First-principles data

* hydroxylated α-Al2O3(0001), with 15.3 bridging OH per nm², ordered monolayer of the aminosilane C16H21NSi (O-H* + R-SiMe2(NMe2) → O-SiMe2R* + HNMe2, R = biphenyl-4-yl), 2.56 molecules per nm², 2 per cell: r2SCAN+rVV10 on rev-vdW-DF2 geometries (remark: not checked against measurements) reaction energy per molecule relative to the uncoated surface and gas-phase molecules (negative = favorable) -0.76 eV
* bare TiN(100), ordered monolayer of the phosphonic acid C12H11O3P (R-PO(OH)2 → RPO3H* + ½ H2, R = biphenyl-4-yl), 4.48 molecules per nm², 2 per cell: r2SCAN+rVV10 on rev-vdW-DF2 geometries (remark: not checked against measurements) reaction energy per molecule relative to the uncoated surface and gas-phase molecules (negative = favorable) -3.96 eV, bare-substrate work function 2.79 eV
* bare monoclinic WO3(001) substrate, ordered monolayer of the thiol C6H6S (R-SH → RS* + H*, R = phenyl, H* on a surface anion), coverage 3.69 molecules nm⁻², 2 per surface cell: BEEF-vdW on rev-vdW-DF2 geometries (remark: not checked against measurements; protons moved, so the layer isn't quite the equation's product) reaction energy per molecule relative to the uncoated surface and gas-phase molecules (negative = favorable) -0.61 eV
* unmodified copper (111), ordered monolayer of the phosphonic acid C12H27O3P (R-PO(OH)2 → RPO3* + H2, R = dodecyl), coverage 5.21 molecules nm⁻², 2 per surface cell: rev-vdW-DF2 (remark: not checked against measurements; includes a rearrangement of the surface; without spin, though the layer may be magnetic) reaction energy per molecule relative to the uncoated surface and gas-phase molecules (negative = favorable) -1.16 eV, SAM formation energy per area vs the unfunctionalized surface and gas-phase precursor (favorable when negative) -6.0 eV/nm²
* Si(111), with one H on each top Si atom, ordered monolayer of the alkene C8H8 (Si-H* + R-CH=CH2 → Si-CH2CH2R*, R = phenyl), 5.21 molecules per nm², 2 per cell: optB88-vdW on rev-vdW-DF2 geometries (remark: not checked against measurements) reaction energy per molecule relative to the uncoated surface and gas-phase molecules (negative = favorable) -1.53 eV
* unmodified molybdenum (110), ordered monolayer of the amine C6H7N (R-NH2 → RNH2*, R = phenyl), coverage 3.58 molecules nm⁻², 1 per surface cell: rev-vdW-DF2 (remark: not checked against measurements) reaction energy per molecule relative to the uncoated surface and gas-phase molecules (negative = favorable) -1.52 eV, SAM formation energy per area vs the unfunctionalized surface and gas-phase precursor (favorable when negative) -5.4 eV/nm², bare-substrate work function 4.85 eV
* bare Cu2O(111), ordered monolayer of the thiol C11H24S (R-SH → RS* + H*, R = undecyl, H* on a surface anion), 3.23 molecules per nm², 1 per cell: optB88-vdW on rev-vdW-DF2 geometries (remark: not checked against measurements; a non-stoichiometric surface may be more stable; includes a rearrangement of the surface) reaction energy per molecule relative to the uncoated surface and gas-phase molecules (negative = favorable) -2.92 eV
* bare monoclinic HfO2(-111) substrate, ordered monolayer of the thiol C6HF5S (R-SH → RS* + H*, R = pentafluorophenyl, H* on a surface anion), coverage 2.29 molecules nm⁻², 1 per surface cell: rev-vdW-DF2 (remark: not checked against measurements) reaction energy per molecule relative to the uncoated surface and gas-phase molecules (negative = favorable) -2.07 eV, SAM formation energy per area vs the unfunctionalized surface and gas-phase precursor (favorable when negative) -4.8 eV/nm²
* unmodified cobalt (0001), ordered monolayer of the sulfonic acid C18H38O3S (R-SO3H → RSO3* + ½ H2, R = octadecyl), coverage 3.17 molecules nm⁻², 1 per surface cell: optB88-vdW on rev-vdW-DF2 geometries (remark: not checked against measurements) reaction energy per molecule relative to the uncoated surface and gas-phase molecules (negative = favorable) -3.42 eV
* bare Au(111), ordered monolayer of the phosphonic acid C8H19O3P (R-PO(OH)2 → RPO3H* + ½ H2, R = octyl), 3.92 molecules per nm², 2 per cell: optB88-vdW on rev-vdW-DF2 geometries (remark: not checked against measurements; without the herringbone reconstruction) reaction energy per molecule relative to the uncoated surface and gas-phase molecules (negative = favorable) -1.35 eV
* pristine anatase TiO2(101), ordered monolayer of the amine C6H7N (R-NH2 → RNH2*, R = phenyl), coverage 5.17 molecules nm⁻², 2 per surface cell: r2SCAN+rVV10 on rev-vdW-DF2 geometries (remark: not checked against measurements) reaction energy per molecule relative to the uncoated surface and gas-phase molecules (negative = favorable) -1.17 eV
* α-cristobalite SiO2(101) slab with a single-silanol surface coverage of 4.9 per nm², ordered monolayer of the silanetriol C7H10O3Si (O-H* + R-Si(OH)3 → O-Si(OH)2R* + H2O, R = benzyl), coverage 4.9 molecules nm⁻², 2 per surface cell: r2SCAN+rVV10 on rev-vdW-DF2 geometries (remark: not checked against measurements; the silanes aren't cross-linked) reaction energy per molecule relative to the uncoated surface and gas-phase molecules (negative = favorable) -0.95 eV
* unmodified tungsten (110), ordered monolayer of the amine C12H27N (R-NH2 → RNH2*, R = dodecyl), coverage 3.54 molecules nm⁻², 1 per surface cell: r2SCAN+rVV10 on rev-vdW-DF2 geometries (remark: not checked against measurements) reaction energy per molecule relative to the uncoated surface and gas-phase molecules (negative = favorable) -2.27 eV, bare-substrate work function 5.02 eV
* unmodified ruthenium (0001), ordered monolayer of the alkyne C6H10 (R-C≡CH → RCC* + ½ H2, R = butyl), coverage 4.54 molecules nm⁻², 2 per surface cell: optB88-vdW on rev-vdW-DF2 geometries (remark: not checked against measurements) reaction energy per molecule relative to the uncoated surface and gas-phase molecules (negative = favorable) -2.65 eV